Q: What does r2SCAN give for a (0001)-oriented surface of In2Te (#164) (22.1 Å thick)?
A: The workfunction is 3.71 eV.

Task: estimate the PET-MAD-S 1.6 (machine-learned potential) result for NaTcCl6 (#166).
Answer: V/N 30.9 A^3/atom

Task: estimate the HSE12s result for a (1 1 0)-oriented surface of CrFeSb4 (#10) (8.3 Å thick).
Answer: workfunction 4.53 eV

Task: estimate the PET-OMAD-S (machine-learned potential) result for TaNb3N4 (Imm2).
Answer: formation energy from the elements -1.36 eV per atom